Simulation summary

crystal, space group, case, theory, remark, highest zone-center phonon frequency [cm⁻¹]
Sc2AlF9, "P-3m1, trigonal", "-2.4% (0001) biaxial strain, out-of-plane dimension fixed", r²SCAN+D3(BJ)-ATM, without LO-TO splitting, 763
Cu2CdPbO2Te2, "Fmm2, orthorhombic", pressurized to 2 GPa, GGA-PBEsol, without LO-TO splitting, 487